{"compound": "Rb2Zn3S4", "space_group": "Ibam", "system": "Te_S defect, 1-in-16 replacement", "method": "r2SCAN+D3(BJ)", "ΔE_sub [eV]": 1.20}
{"compound": "MoCuAl10", "space_group": "P-1", "system": "neutral Al vacancy (next to 9 Al and 3 Cu), 36-atom cell", "method": "HSE", "N(E) within ~0.4 eV of EF [states/eV per atom]": 0.394}
{"compound": "Bi2S3O12", "space_group": "C2/c", "method": "HISS", "calculated max. energy gap near EF [eV]": 6.982, "calculated HOMO-LUMO gap [eV]": 6.982}
{"compound": "Mg3Pd", "system": "(11-20) film, about 12 Å thick, with Au for the outermost Mg", "method": "GGA-PBEsol", "calculated energy gap [eV]": 0.00}